Calculated properties

rhombohedral Cs2Pd2Sn in R-3m was studied in r²SCAN+rVV10, where its spin polarization of the current (negative for minority spin) equals -8 %, its root-mean-square band velocity at E_F equals 5.48 10⁵ m/s, its ω_p,min over all directions equals 1.05 eV, its ρλ equals 23.6 10⁻¹⁶ Ω m², its ρ_0λ along the optimal transport axis equals 16.5 10⁻¹⁶ Ω m² and its worst-axis ρλ product equals 166.3 10⁻¹⁶ Ω m².
Within r²SCAN+rVV10, orthorhombic LaGeBi in Cmcm is found to have a spin polarization of the current (negative for minority spin) of 0.00 %, a root-mean-square band velocity at E_F of 9.17 10⁵ m/s, an ω_p,min over all directions of 1.74 eV, a ρλ of 23.2 10⁻¹⁶ Ω m², a ρ_0λ along the optimal transport axis of 16.0 10⁻¹⁶ Ω m² and a worst-axis ρλ product of 86.7 10⁻¹⁶ Ω m².
Within r²SCAN+rVV10, Li2HgTl in P4/mmm is found to have a spin polarization of the current (negative for minority spin) of 0.00 %, a root-mean-square band velocity at E_F of 12.79 10⁵ m/s, an ω_p,min over all directions of 8.15 eV, a ρλ of 9.4 10⁻¹⁶ Ω m², a ρ_0λ along the optimal transport axis of 9.2 10⁻¹⁶ Ω m² and a worst-axis ρλ product of 9.7 10⁻¹⁶ Ω m².
Within r²SCAN, orthorhombic Ba2Ge3 in Cmcm is found to have a spin polarization of the current (negative for minority spin) of 0.00 %, an ω_p,min over all directions of 1.23 eV, a largest principal plasma frequency of 4.76 eV, a ρλ of 24.2 10⁻¹⁶ Ω m², a ρ_0λ along the optimal transport axis of 11.1 10⁻¹⁶ Ω m² and a worst-axis ρλ product of 145.4 10⁻¹⁶ Ω m².
Within r²SCAN, trigonal CaGe2 in P-3m1 is found to have a spin polarization of the current (negative for minority spin) of 0.00 %, an ω_p,min over all directions of 1.33 eV, a largest principal plasma frequency of 1.94 eV, a ρλ of 83.5 10⁻¹⁶ Ω m², a ρ_0λ along the optimal transport axis of 68.7 10⁻¹⁶ Ω m² and a worst-axis ρλ product of 146.9 10⁻¹⁶ Ω m².
beta-Ta2H in C222 was studied in r²SCAN, where its spin polarization of the current (negative for minority spin) equals 0.00 %, its ω_p,min over all directions equals 5.77 eV, its largest principal plasma frequency equals 6.25 eV, its ρλ equals 9.1 10⁻¹⁶ Ω m², its ρ_0λ along the optimal transport axis equals 7.9 10⁻¹⁶ Ω m² and its worst-axis ρλ product equals 9.9 10⁻¹⁶ Ω m².
Within r²SCAN, orthorhombic Co3Ga2Ge in Cmmm is found to have a spin polarization of the current (negative for minority spin) of 43 %, an ω_p,min over all directions of 5.17 eV, a largest principal plasma frequency of 5.73 eV, a ρλ of 10.5 10⁻¹⁶ Ω m², a ρ_0λ along the optimal transport axis of 9.8 10⁻¹⁶ Ω m² and a worst-axis ρλ product of 12.0 10⁻¹⁶ Ω m².
Within r²SCAN, orthorhombic Ti3B4 in Immm is found to have a spin polarization of the current (negative for minority spin) of 0.00 %, an ω_p,min over all directions of 3.19 eV, a largest principal plasma frequency of 5.16 eV, a ρλ of 14.2 10⁻¹⁶ Ω m², a ρ_0λ along the optimal transport axis of 8.6 10⁻¹⁶ Ω m² and a worst-axis ρλ product of 21.5 10⁻¹⁶ Ω m².
hexagonal Nb2FeCo3 in P63/mmc was studied in r²SCAN, where its spin polarization of the current (negative for minority spin) equals 0.00 %.
tetragonal Pt2RhGe in I4/mcm was studied in r²SCAN, where its spin polarization of the current (negative for minority spin) equals 0.00 %, its ω_p,min over all directions equals 3.10 eV, its largest principal plasma frequency equals 3.33 eV, its ρλ equals 14.6 10⁻¹⁶ Ω m², its ρ_0λ along the optimal transport axis equals 14.2 10⁻¹⁶ Ω m² and its worst-axis ρλ product equals 15.5 10⁻¹⁶ Ω m².
cubic SrCaTiNbO6 in F-43m was studied in r²SCAN, where its spin polarization of the current (negative for minority spin) equals 0.00 %, its ω_p,min over all directions equals 3.62 eV, its largest principal plasma frequency equals 3.62 eV, its ρλ equals 20.1 10⁻¹⁶ Ω m², its ρ_0λ along the optimal transport axis equals 20.1 10⁻¹⁶ Ω m² and its worst-axis ρλ product equals 20.1 10⁻¹⁶ Ω m².
Within r²SCAN, monoclinic Hf3Zr2N4 in C2/m is found to have a spin polarization of the current (negative for minority spin) of 0.00 %, an ω_p,min over all directions of 3.19 eV, a largest principal plasma frequency of 3.96 eV, a ρλ of 18.8 10⁻¹⁶ Ω m², a ρ_0λ along the optimal transport axis of 17.2 10⁻¹⁶ Ω m² and a worst-axis ρλ product of 21.7 10⁻¹⁶ Ω m².
Within r²SCAN, KNb4O5F in P4/mmm is found to have a spin polarization of the current (negative for minority spin) of 0.00 %, an ω_p,min over all directions of 0.91 eV, a largest principal plasma frequency of 3.11 eV, a ρλ of 34.6 10⁻¹⁶ Ω m², a ρ_0λ along the optimal transport axis of 24.6 10⁻¹⁶ Ω m² and a worst-axis ρλ product of 189.4 10⁻¹⁶ Ω m².
Within r²SCAN, tetragonal CaCu4Al8 in I4/mmm is found to have a spin polarization of the current (negative for minority spin) of 0.00 %, an ω_p,min over all directions of 4.42 eV, a largest principal plasma frequency of 4.54 eV, a ρλ of 19.4 10⁻¹⁶ Ω m², a ρ_0λ along the optimal transport axis of 19.1 10⁻¹⁶ Ω m² and a worst-axis ρλ product of 20.2 10⁻¹⁶ Ω m².
Within r²SCAN, rhombohedral Ni4Ga3Ge in R3 is found to have a spin polarization of the current (negative for minority spin) of 0.00 %, an ω_p,min over all directions of 4.09 eV, a largest principal plasma frequency of 4.26 eV, a ρλ of 17.2 10⁻¹⁶ Ω m², a ρ_0λ along the optimal transport axis of 16.5 10⁻¹⁶ Ω m² and a worst-axis ρλ product of 17.6 10⁻¹⁶ Ω m².
Within r²SCAN+rVV10, tetragonal KBa2Bi2O7 in I4mm is found to have a spin polarization of the current (negative for minority spin) of 0.00 %, a root-mean-square band velocity at E_F of 6.25 10⁵ m/s, an ω_p,min over all directions of 0.25 eV, a ρλ of 57.5 10⁻¹⁶ Ω m², a ρ_0λ along the optimal transport axis of 38.9 10⁻¹⁶ Ω m² and a plasma energy along the a direction of 3.18 eV.
Within r²SCAN+rVV10, Ta4BTe8 in Pbam is found to have a spin polarization of the current (negative for minority spin) of 0.00 %, a root-mean-square band velocity at E_F of 3.65 10⁵ m/s, an ω_p,min over all directions of 0.78 eV, a ρλ of 61.2 10⁻¹⁶ Ω m², a ρ_0λ along the optimal transport axis of 26.6 10⁻¹⁶ Ω m² and a worst-axis ρλ product of 216.3 10⁻¹⁶ Ω m².
orthorhombic MgAu2 in Cmcm was studied in r²SCAN+rVV10, where its spin polarization of the current (negative for minority spin) equals 0.00 %, its root-mean-square band velocity at E_F equals 11.47 10⁵ m/s, its ω_p,min over all directions equals 6.57 eV, its ρλ equals 12.1 10⁻¹⁶ Ω m², its ρ_0λ along the optimal transport axis equals 11.1 10⁻¹⁶ Ω m² and its worst-axis ρλ product equals 13.1 10⁻¹⁶ Ω m².
Within r²SCAN, CoGa4Al in I4/mcm is found to have a spin polarization of the current (negative for minority spin) of 0.00 %, an ω_p,min over all directions of 2.79 eV, a largest principal plasma frequency of 3.22 eV, a ρλ of 22.3 10⁻¹⁶ Ω m², a ρ_0λ along the optimal transport axis of 18.6 10⁻¹⁶ Ω m² and a worst-axis ρλ product of 24.8 10⁻¹⁶ Ω m².
Within r²SCAN, trigonal Ba2IrAu in P-3m1 is found to have a spin polarization of the current (negative for minority spin) of 0.00 %, an ω_p,min over all directions of 2.03 eV, a largest principal plasma frequency of 2.69 eV, a ρλ of 49.0 10⁻¹⁶ Ω m², a ρ_0λ along the optimal transport axis of 39.2 10⁻¹⁶ Ω m² and a worst-axis ρλ product of 55.9 10⁻¹⁶ Ω m².
hexagonal PbTa3S6 in P63/mcm was studied in r²SCAN, where its spin polarization of the current (negative for minority spin) equals 0.00 %, its ω_p,min over all directions equals 0.60 eV, its largest principal plasma frequency equals 2.76 eV, its ρλ equals 38.6 10⁻¹⁶ Ω m², its ρ_0λ along the optimal transport axis equals 26.4 10⁻¹⁶ Ω m² and its worst-axis ρλ product equals 548.9 10⁻¹⁶ Ω m².
Within r²SCAN, tetragonal SrAg8Al4 in I4/mmm is found to have a spin polarization of the current (negative for minority spin) of 0.00 %, an ω_p,min over all directions of 4.49 eV, a largest principal plasma frequency of 5.29 eV, a ρλ of 17.3 10⁻¹⁶ Ω m², a ρ_0λ along the optimal transport axis of 14.0 10⁻¹⁶ Ω m² and a worst-axis ρλ product of 19.7 10⁻¹⁶ Ω m².
Within r²SCAN, orthorhombic ZrTi3N4 in Cmmm is found to have a spin polarization of the current (negative for minority spin) of 0.00 %, an ω_p,min over all directions of 7.01 eV, a largest principal plasma frequency of 7.14 eV, a ρλ of 7.0 10⁻¹⁶ Ω m², a ρ_0λ along the optimal transport axis of 6.9 10⁻¹⁶ Ω m² and a worst-axis ρλ product of 7.2 10⁻¹⁶ Ω m².
Ti3VC4 in Cmmm was studied in r²SCAN, where its spin polarization of the current (negative for minority spin) equals 0.00 %, its ω_p,min over all directions equals 4.52 eV, its largest principal plasma frequency equals 4.94 eV, its ρλ equals 12.3 10⁻¹⁶ Ω m², its ρ_0λ along the optimal transport axis equals 11.5 10⁻¹⁶ Ω m² and its worst-axis ρλ product equals 12.8 10⁻¹⁶ Ω m².